Simulation summary

| compound | case | functional | remark | result |
|---|---|---|---|---|
| bare W(110) surface | reaction Hf(NMe2)4 → Hf(NMe2)3* + NMe2* (Hf(NMe2)4 = tetrakis(dimethylamido)hafnium) at a full inhibitor layer of (3-aminopropyl)triethoxysilane (bound by APTES → SiC7H18NO2* + C2H5O*; 1.3 per nm²), 1.48 nm² cell | r2SCAN+rVV10 | not checked against measurements; a product has no bond to the surface, and might desorb; the reference layer relaxed to a lower form | E(adsorbed products) − E(separated reactants) 0.70 eV |
| β-Si$_{3}$N$_{4}$(0001) with 6.0 Si-H/nm² and 6.0 NH/nm² | reaction Si-H* + HfCp(NMe2)3 → Si-Hf(C5H5)(NMe2)2* + HNMe2 (HfCp(NMe2)3 = (cyclopentadienyl)tris(dimethylamido)hafnium), 1.50 nm² cell | optB88-vdW//r2SCAN+rVV10 | not checked against measurements | E(separated products) − E(separated reactants) 0.71 eV |
| amorphous TiO$_{2}$ with 4.1 OH/nm² after CpRu(CO)2Et reacts as O-H* + RuCpEt(CO)2 → O-Ru(C$_{5}$H$_{5}$)(CO)$_{2}$* + C$_{2}$H$_{6}$ | reaction Ru(C5H5)(CO)2* + H2 → RuH(C5H5)(CO)2* + H* (with that H on an atom that held the fragment), 1.46 nm² cell | optB88-vdW//r2SCAN+rVV10 | not checked against measurements; a product has no bond to the surface, and might desorb; one patch of a glass that a learned potential made; other bonds change too | E(adsorbed products) − E(separated reactants) -0.43 eV |
| disordered RuO2 layer on Ru(0001), with 3.8 OH per nm² (a model of ruthenium's native oxide) | reaction O-H* + RuCp2 → O-Ru(C5H5)* + CpH (RuCp2 = bis(cyclopentadienyl)ruthenium), 1.57 nm² cell | r2SCAN+rVV10 | not checked against measurements; one patch of a glass that a learned potential made | E(adsorbed products) − E(separated reactants) -0.55 eV; E(separated products) − E(separated reactants) 0.92 eV; overall reaction energy, separated reactants to separated products (annealed surface) 0.48 eV; reaction energy for desorption of the gaseous product 1.47 eV |
| bare Co(0001) | reaction MoCl5 → MoCl4* + Cl* at a full inhibitor layer of ethanol (bound by EtOH → C2H5O* + ½ H2; 5.4 per nm²), 1.47 nm² cell | optB88-vdW//r2SCAN+rVV10 | not checked against measurements; a product has no bond to the surface, and might desorb | E(adsorbed products) − E(separated reactants) -1.59 eV |
| a-HfO$_{2}$ slab with 6.7 surface OH per nm² | reaction O-H* + HfCl4 → O-HfCl3* + HCl at a full inhibitor layer of imidazole (bound by imidazole + OH* → C3H3N2* + H2O; 3.3 per nm²), 1.19 nm² cell | HSE06-D3(BJ)//r2SCAN+rVV10 | not checked against measurements; one patch of a glass that a learned potential made | E(adsorbed products) − E(separated reactants) -1.43 eV |
| bare Cu(111) | reaction [C6H12BO2]* + HfCl4 → Cl* + [C6H12BO2]HfCl3* at a full inhibitor layer of pinacolborane (bound by HBpin → BC6H12O2* + ½ H2; 2.7 per nm²), 1.48 nm² cell | optB88-vdW//r2SCAN+rVV10 | not checked against measurements | E(adsorbed products) − E(separated reactants) 0.57 eV |
| (0001) facet of hexagonal La$_{2}$O$_{3}$ bearing 10.0 hydroxyl (OH) groups per square nanometer | reaction [C6H6N]* + HfCl4 → Cl* + [C6H6N]HfCl3 at a full inhibitor layer of aniline (bound by aniline + OH* → C6H6N* + H2O; 3.3 per nm²), 1.20 nm² cell | optB88-vdW//r2SCAN+rVV10 | not checked against measurements; other bonds change too; the slab has a lower form; the surface has many forms, and lower ones may exist | E(separated products) − E(separated reactants) 0.20 eV |